Task: estimate the GLLB-SC result for Cs$_{2}$LiVS$_{4}$ (space group Fddd) (uniaxially strained by +2.4% along [010]).
Answer: electron band mass 1.83 m₀

Q: What does GGA-PBE give for YScInN$_{3}$ (space group P-3m1) (biaxially strained by +3% in the (0001) plane, cell otherwise fixed)?
A: The electron band mass is 0.33 m₀.

Q: What does r²SCAN give for TiSO5 (space group Pnma) (+0.8% biaxial strain in the (001) plane) (remark: doubtful)?
A: The electron band mass is 1.12 m₀.

Task: estimate the GGA-PBEsol result for AlNbC$_{2}$ (space group P6$_{3}$mc).
Answer: electron band mass 0.50 m₀

Task: estimate the GGA-PBE result for BaTiF$_{6}$ (space group R-3) (remark: doubtful).
Answer: electron band mass 5.54 m₀

Task: estimate the GGA-PBE result for Au$_{2}$PbGeSe$_{4}$ (space group I-4) (remark: doubtful: the gap is so narrow that the bands may be inverted).
Answer: electron band mass 0.27 m₀

Q: What does optB88-vdW give for beta-Si$_{3}$N$_{4}$ (space group P6$_{3}$/m) (at 9 gigapascals)?
A: The electron band mass is 0.50 m₀.
In experiments on Si3N4 (amorphous), the electron mass is 0.5 m_e (film, approximate value).

Q: What does r²SCAN give for ScAlN$_{2}$ (space group P3m1) (with the lattice vectors of InAlN$_{2}$) (remark: doubtful)?
A: The electron band mass is 0.88 m₀.

Q: What does GGA-PBE give for HfNF (space group F-43m)?
A: The electron band mass is 1.15 m₀.

Task: estimate the GGA-PBE result for tetragonal SrZrO$_{3}$ (space group I4/mcm) (+1.6% [001] uniaxial strain, lateral dimensions fixed).
Answer: electron band mass 0.70 m₀

Task: estimate the GGA-PBE result for a 2D sheet of MoSe$_{2}$.
Answer: electron band mass 0.53 m₀

Task: estimate the GGA-PBE result for cubic Cs3Sb (space group Fm-3m) (-2.4% uniaxial strain along [110]).
Answer: electron band mass 0.23 m₀

Q: What does GGA-PBE give for Li$_{2}$VNbO$_{6}$ (space group R3) (remark: doubtful)?
A: The electron band mass is 2.46 m₀.

Q: What does GGA-PBE give for InAlMgO$_{4}$ (space group R3m) (+1.5% [11-20]/[0001] shear strain)?
A: The electron band mass is 0.30 m₀.

Task: estimate the GGA-PBEsol result for Ge$_{2}$CO$_{6}$ (space group C222).
Answer: electron band mass 0.47 m₀

Q: What does GGA-PBEsol give for CdHgPBr (space group Pmm2)?
A: The electron band mass is 0.15 m₀.

Task: estimate the LDA result for Mo$_{2}$Se$_{3}$Te (space group P-6m2) (P3m1-type order, 15% pairs of dissimilar atoms) (remark: doubtful: the gap is so narrow that the bands may be inverted).
Answer: electron band mass 0.65 m₀

Q: What does GGA-PBE give for TlScZr$_{2}$O$_{6}$ (space group Amm2) (remark: doubtful)?
A: The electron band mass is 1.08 m₀.

Task: estimate the GGA-PBE result for ilmenite-type LiNbO$_{3}$ (remark: doubtful).
Answer: electron band mass 2.31 m₀

Q: What does GGA-PBEsol give for LuGaO$_{3}$ (space group P6$_{3}$/mmc) (+1.5% [0001]/[11-20] shear strain)?
A: The electron band mass is 0.29 m₀.

Q: What does GGA-PBE give for Hg6Si2O7 (space group C2/m) (+1% uniaxial strain along [010], other dimensions held)?
A: The electron band mass is 0.48 m₀.

Task: estimate the GGA-PBE result for NaLiSbNbO$_{6}$ (space group R3).
Answer: electron band mass 0.60 m₀

Task: estimate the r²SCAN result for SiGe$_{5}$N$_{8}$ (space group I-4) (biaxially strained by +2% in the (001) plane, cell otherwise fixed).
Answer: electron band mass 0.22 m₀

Q: What does r2SCAN+D3(BJ) give for BeBrCl (space group Ima2) (+2% [001] uniaxial strain, lateral dimensions fixed)?
A: The electron band mass is 0.51 m₀.

Q: What does r²SCAN give for Ta$_{3}$VO$_{10}$ (space group Pm) (biaxially strained by +0.8% in the (001) plane) (remark: doubtful)?
A: The electron band mass is 2.68 m₀.

Task: estimate the GLLB-SC result for a sheet of PbO (+2.4% uniaxial strain in its plane, at right angles to a shortest lattice vector).
Answer: electron band mass 0.45 m₀

Q: What does GGA-PBEsol give for Ga$_{3}$InP$_{4}$ (space group R3m)?
A: The electron band mass is 0.12 m₀.

Q: What does GGA-PBE give for AlGa$_{3}$O$_{6}$ (space group R3) (biaxially strained by -2% in the (0001) plane)?
A: The electron band mass is 0.28 m₀.

Q: What does GGA-PBEsol give for cubic PbHfO$_{3}$ (space group Pm-3m)?
A: The electron band mass is 0.26 m₀.

Q: What does PW91 give for Ti2Pt2GeSi (space group R3m)?
A: The electron band mass is 0.56 m₀.

Task: estimate the vdW-DF-cx result for Mg3Zn2O5 (space group I4/mmm) (at 20 GPa).
Answer: electron band mass 0.35 m₀

Task: estimate the GGA-PBE result for CdInAlO$_{4}$ (space group R3m) (+2.25% [11-20]/[0001] shear strain).
Answer: electron band mass 0.21 m₀